monoclinic SmZrF7 (P2_1) | DFT-r2SCAN | elastic constant (C11): 92.2 GPa | elastic constant (C12): 56.0 GPa | elastic constant (C13): 24.6 GPa | elastic constant (C22): 65.6 GPa | elastic constant (C23): 16.8 GPa | elastic constant (C33): 132 GPa
Li2V2Se3S (P3m1) | DFT-HSE06 | calculated band gap: 1.23 eV
triclinic MnPdO6 (P1) | r2SCAN+rVV10 | bulk over shear modulus: 2.59 | longitudinal sound speed: 4.15 km/s | transverse sound speed: 2.09 km/s | mean sound speed: 2.35 km/s | Debye temperature: 310 K | minimum lattice thermal conductivity: 0.91 W/(m K)
BaLa2CuO5 (I4/mcm) | DFT-r2SCAN | energy above hull: 55 meV/atom | cohesive energy: 5.94 eV/atom | density: 6.74 g/cm³
tetragonal Ba2LaPt4Sn3 (P-4m2) | DFT-r2SCAN | permittivity at 633 nm (ε1): -4.3 | permittivity at 633 nm (ε2): 12
hexagonal BaSr5 (P-62m) | DFT-r2SCAN | magnetisation: 0.002 T
cubic HfRu3C (Pm-3m) | DFT-r2SCAN | shear modulus: 175 GPa | Young's modulus: 436 GPa | Poisson ratio: 0.25 | density: 12.3 g/cm³ | hydrostatic bulk modulus: 285 GPa | universal anisotropy index: 0.09
orthorhombic SrSeO4 (strontium selenate) (Cmcm) | DFT-r2SCAN | gap slope with pressure: 32.8 meV/GPa | calculated gap slope with log volume: -1.70 eV | calculated least direct gap slope with log volume: -2.17 eV | hydrostatic bulk modulus: 51.8 GPa